Crystal; Case; Method; Principal ¹³C hyperfine value (smallest in size) [MHz]; Principal ¹³C hyperfine value (middle in size) [MHz]; Principal ¹³C hyperfine value (largest in size) [MHz]; Core-polarization part of the isotropic ¹³C hyperfine coupling [MHz]
4H-SiC; complex of a substitutional Ga impurity at the Si site and a Si-on-C antisite, 4H polytype, charge 0, spin 1/2, on the hexagonal site of Si and the quasi-cubic site of C, about Cs symmetry, nucleus: C with 4 Si at 1.87 to 1.90 Å, 3.11 Å from the atom with the most spin, mean of 2 alike; HSE06 hybrid DFT; 4.92; 5.21; 20.4; -5.69
cubic diamond (C); substitutional W, charge -1, spin 1/2, about D2d symmetry, nucleus: C with 3 C at 1.50 Å and 1 W at 1.86 Å, 1.86 Å from the atom with the most spin, mean of 4 alike; HSE06 hybrid DFT; -13.3; -14.8; -15.2; 2.65